tetragonal MnFeNi in I4mm, No. 107
functional: MEAM (force field)
bulk modulus: 161 GPa